When interstitial O near the interface of SiO2 on Si(111) (0.5 Å into the Si from interface 2, bonded to 2 Si at charge 0, bonded to 2 Si at charge -2, Fermi level at the VBM of Si, against O2 molecules) is calculated with DFT-r2SCAN (remark: one site in one model; not checked against measurements), the E^f (q = 0) is -3.35 eV.
We ran HSE06 (relaxed in HSE06) on amorphous indium gallium zinc oxide (In:Ga:Zn = 2:1:2 in atomic ratio) with interstitial oxygen (at a site where it rests at charge 0 as a peroxide ion, with O bonded to Zn at 1.94 Å, Zn at 1.95 Å, and O bonded to Ga at 1.90 Å, Zn at 2.10 Å, Fermi level at the conduction band minimum, against ½O2) (remark: a learned potential made the glass; not checked against measurements, and a related check on crystals missed; one site in one model; includes a lasting rearrangement of the glass; a lower form of another sort isn't counted) and found that its defect formation energy E^f[X^q] for q = -1 is 0.56 eV.
When interstitial O in amorphous In-Ga-Zn oxide (In:Ga:Zn = 4:1:1) (at a site where it rests at charge 0 as a peroxide ion, with O bonded to Zn at 2.01 Å, In at 2.21 Å, In at 2.65 Å, and O bonded to In at 2.20 Å, In at 2.26 Å, Fermi level at the conduction band minimum, against ½O2) is calculated with DFT-HSE06 (remark: a learned potential made the glass; not checked against measurements, and a related check on crystals missed; one site in one model), the defect formation energy E^f[X^q] for q = -2 is -0.61 eV.
We ran rev-vdW-DF2 on Ni(CH2CHCH2)Cp adsorbed on Ni/Si-terminated NiSi(111) precovered with 7.8 Ni per nm² (1.16 nm² cell) (remark: this method missed its lab check on clean surfaces) and found that its formation energy referenced to the Ni(allyl)Cp molecule in the gas phase is -3.68 eV.
When COOH adsorbed on Al/Cu-terminated η2-CuAl (001) (b < c < a axis convention) is calculated with rev-vdW-DF2 (remark: this method missed its lab check), the formation energy (gas-phase references: H2O, CH4, H2) is 0.74 eV.
When Ge on Hf's site near the interface of monoclinic HfO2(001) on amorphous SiO2 (0.5 Å into the monoclinic HfO2 from interface 2, at a site bonded to 7 O, Fermi level at the VBM of monoclinic HfO2, against Ge and hcp Hf) is calculated with DFT-HSE06 (remark: one site in one model; a hybrid's energy for a metal is a doubtful reference; not checked against measurements), the E^f (q = +2) is 3.63 eV, the E^f (q = 0) is 6.05 eV, the E^f (q = -1) is 10.63 eV and the E^f (q = -2) is 14.40 eV.
We ran RPBE//rev-vdW-DF2 on Ni(cyclo[C(CHCH3)CHCHCHCH])(EtCp) adsorbed on Al-terminated NiAl(100) (remark: the same calculation in rev-vdW-DF2 missed its lab check; a bond is so stretched that an adsorbate may be little more than its pieces) and found that its E_f [reference phases: Ni(s), CH4(g), H2(g)] is 14.54 eV.
We ran r2SCAN+rVV10//rev-vdW-DF2 on cyclo-C(CH2CH3)(SiCl)CHCHCHCH_ads at the Co/Si-terminated CoSi2(110) surface (remark: the same calculation in rev-vdW-DF2 missed its lab check) and found that its formation energy relative to CH4(g), SiH4(g), HCl(g) and H2(g) is 5.36 eV.
When S_O near the a-HfO2/monolayer WS2 interface (6.0 Å into the amorphous HfO2 from interface 1, at a site bonded to 3 Hf, Fermi level at the VBM of monolayer WS2, against orthorhombic S8 and O2 molecules) is calculated with r2SCAN+rVV10 (remark: one site in one model; not checked against measurements), the E^f (q = +2) is 2.99 eV, the E^f (q = +1) is 3.74 eV and the E^f (q = 0) is 3.55 eV.
When O interstitial near the interface between Al2O3 and As-terminated In0.5Ga0.5As(001) (5.2 Å into the amorphous Al2O3 from interface 2, the lower As-terminated (001) face of In0.5Ga0.5As against Al2O3, bonded to 3 Al at charge -2, Fermi level at the VBM of In0.5Ga0.5As, against O2 molecules) is calculated with HISS (remark: one site in one model; not checked against measurements), the E^f (q = -2) is -2.68 eV.
We ran rev-vdW-DF2 on NH2NH on Rh(111) at an initial Cp coverage of 1.9 nm⁻² (1.57 nm² cell) (remark: this method missed its lab check on clean surfaces) and found that its E_f (vs. NH3(g), H2(g)) is 0.78 eV.
We ran optB88-vdW//rev-vdW-DF2 on adsorbed HCO on Ru(0001) with preadsorbed CH2CHCHCH2 at 2.0 per nm² (1.02 nm² cell) (remark: the same calculation in rev-vdW-DF2 missed its lab check on clean surfaces; an adsorbed state may be short-lived) and found that its formation energy (gas-phase references: CH4, H2O, H2) is 0.97 eV.
When near-interfacial V_O in an amorphous La2O3/SiO2 bilayer, both layers amorphous (3.3 Å into the amorphous SiO2 from interface 2, at a site bonded to 2 Si, Fermi level at the VBM of amorphous La2O3, against O2 molecules) is calculated with DFT-HSE06 (remark: one site in one model; not checked against measurements), the E^f (q = +1) is 4.39 eV and the E^f (q = 0) is 5.02 eV.
When Cl-doped amorphous Ga-Zn-O (one Cl_O, Ga:Zn = 1:1) (mean over sites, Fermi level at the conduction band minimum, against ½Cl2 and ½O2) is calculated with DFT-r2SCAN (remark: a learned potential made the glass; not checked against measurements; some of its traps are shallow in r2SCAN, and may ionise in a larger cell), the defect formation energy E^f[X^q] for q = -1 is 2.65 eV.
When CH2C(CH)NH2 adsorbed on Al/Cu-terminated θ-CuAl2(101) is calculated with optB88-vdW//rev-vdW-DF2 (remark: the same calculation in rev-vdW-DF2 missed its lab check; the surface itself rearranges), the formation energy (gas-phase references: CH4, NH3, H2) is 3.08 eV.
When Hf(NH2)(HF)F2 adsorbed on the Hf/N-terminated HfN(100) surface is calculated with rev-vdW-DF2 (remark: this method missed its lab check; some starts fell apart, so it may be short-lived), the E_form using solid Hf and HF, NH3 and H2 gases as references is -6.21 eV.
We ran rev-vdW-DF2 on SiH3 adsorbed on a silicon-terminated Mo3Si(110) slab precovered with 17.7 fluorine atoms per nm² (1.35 nm² cell) (remark: this method missed its lab check on clean surfaces; the surface itself rearranges; the layer rearranges into a higher form than its reference, and a lower one may exist) and found that its E_f (vs. SiH4(g), H2(g)) is 1.43 eV and its adsorption energy relative to that on the clean surface (positive = destabilized) is 2.61 eV.
When F-doped amorphous In-Zn-O (one F_O, In:Zn = 1:1) (at an O site originally bonded to Zn at 1.97 Å, In at 2.17 Å, In at 2.17 Å, In at 2.22 Å, Fermi level at the conduction band minimum, against ½F2 and ½O2) is calculated with HISS (remark: a learned potential made the glass; not checked against measurements; one site in one model), the defect formation energy E^f[X^q] for q = +1 is -2.03 eV.
We ran DFT-HSE06 on near-interfacial V_O in an amorphous La2O3/HfO2 bilayer, both layers amorphous (0.5 Å into the amorphous La2O3 from interface 1, at a site bonded to 1 Hf + 3 La, Fermi level at the VBM of amorphous La2O3, against O2 molecules) (remark: one site in one model; not checked against measurements) and found that its E^f (q = +1) is 2.73 eV, its E^f (q = 0) is 6.41 eV, its E^f (q = -1) is 10.69 eV and its E^f (q = -2) is 15.25 eV.
When atomic N adsorbed on Si/Ti-terminated Ti5Si3(0001) is calculated with optB88-vdW//rev-vdW-DF2 (remark: the same calculation in rev-vdW-DF2 missed its lab check; the program warned about an electronic state; an adsorbed atom has sunk below the surface), the E_f (vs. NH3(g), H2(g)) is -3.57 eV.
We ran HISS on interstitial Fe near the interface of Si4O5N2 on Si(001) (0.2 Å into the Si from interface 2, bonded to 1 N + 4 Si at charge +2, bonded to 1 N + 5 Si at charge -1, Fermi level at the VBM of Si, against bcc Fe) (remark: one site in one model; a hybrid's energy for a metal is a doubtful reference; not checked against measurements) and found that its E^f (q = +1) is 0.68 eV and its E^f (q = 0) is 2.24 eV.
When CH3CH2C(O)CHCCCH on Ir(100) is calculated with rev-vdW-DF2 (remark: this method missed its lab check), the formation energy (gas-phase references: CH4, H2O, H2) is 5.99 eV.
When ZrHBr3 adsorbed on Al-terminated D023-ZrAl3(110) is calculated with r2SCAN+rVV10//rev-vdW-DF2 (remark: the same calculation in rev-vdW-DF2 missed its lab check), the E_f [reference phases: Zr(s), HBr(g), H2(g)] is -7.09 eV.
We ran HISS on interstitial F near the interface of amorphous Al2O3 on amorphous InGaZnO4 (0.2 Å into the amorphous Al2O3 from interface 1, bonded to 2 Al at charge +1, bonded to 3 Al at charge -1, Fermi level at the VBM of amorphous InGaZnO4, against F2 molecules) (remark: one site in one model; includes a wider rearrangement of the stack; the defect moves or rebonds away from this site; not checked against measurements) and found that its E^f (q = +1) is -3.10 eV.
We ran DFT-r2SCAN on a missing aluminum atom near the interface of Al0.25Ga0.75N coherently grown on GaN(0001) (6.1 Å into the Al0.25Ga0.75N from interface 2, the N face, (000-1), of GaN against Al0.25Ga0.75N, at a site bonded to 4 N, Fermi level at the VBM of GaN, against fcc Al) (remark: one site in one model; not converged with the cell's size; not checked against measurements) and found that its E^f (q = -3) is 13.17 eV.
When interstitial H near the interface of Al2O3 on Ge(001) (4.6 Å into the amorphous Al2O3 from interface 1, the upper (001) face of Ge against Al2O3, bonded to 1 O at charge +1, bonded to 2 Al at charge -1, Fermi level at the VBM of Ge, against H2 molecules) is calculated with HISS (remark: one site in one model; includes a wider rearrangement of the stack; not checked against measurements), the E^f (q = +1) is -1.45 eV.
We ran RPBE on r2SCAN geometries on a neutral Al vacancy in cubic platinum dialuminide (PtAl2) (space group Fm-3m) (rich limits set by the pure elements or spontaneous vacancies, ignoring other compounds) (remark: not checked against measurements) and found that its defect formation energy (Pt-rich) is 0.80 eV and its defect formation energy (Al-rich) is 2.12 eV.
We ran HISS on a Ge vacancy near the interface of GeO2 on Ge(001) (0.1 Å into the amorphous GeO2 from interface 2, at a site bonded to 1 Ge + 3 O, Fermi level at the VBM of Ge, against Ge) (remark: one site in one model; includes a wider rearrangement of the stack; not converged with the cell's size; not checked against measurements) and found that its E^f (q = +2) is 1.73 eV.
When IrCl adsorbed on Al/Ir-terminated IrAl(110) precovered with 3.9 I per nm² (1.02 nm² cell) is calculated with optB88-vdW//rev-vdW-DF2 (remark: the same calculation in rev-vdW-DF2 missed its lab check on clean surfaces), the E_f [reference phases: Ir(s), HCl(g), H2(g)] is 0.24 eV and the adsorption energy relative to that on the clean surface (positive = destabilized) is 0.28 eV.
When an interstitial O2 molecule in amorphous In-Ga oxide (In:Ga = 1:5) (at a site beside a void where it rests at charge 0 as a triplet O2 molecule, with O bonded to In at 2.55 Å, and O bonded to no metal, Fermi level at the conduction band minimum, against O2 gas) is calculated with DFT-r2SCAN (remark: a learned potential made the glass; not checked against measurements, and a related check on crystals missed; without dispersion; one site in one model; includes a lasting rearrangement of the glass), the defect formation energy E^f[X^q] for q = 0 is 1.10 eV.
When NiCl adsorbed on Ni-terminated δ-Ni2Si(100) (axes b < a < c) precovered with 22.9 Ni per nm² (1.05 nm² cell) is calculated with RPBE//rev-vdW-DF2 (remark: the same calculation in rev-vdW-DF2 missed its lab check on clean surfaces), the E_f [reference phases: Ni(s), HCl(g), H2(g)] is -1.09 eV and the adsorption energy relative to that on the clean surface (positive = destabilized) is -0.06 eV.
We ran DD-PBE0 on interstitial H in amorphous In2O3 (in cells of 150 atoms) (mean over sites, Fermi level at the conduction band minimum, against ½H2) (remark: a learned potential made the glass; not checked against measurements; some of its traps are shallow in r2SCAN, and may ionise in a larger cell) and found that its defect formation energy E^f[X^q] for q = -1 is 1.09 eV.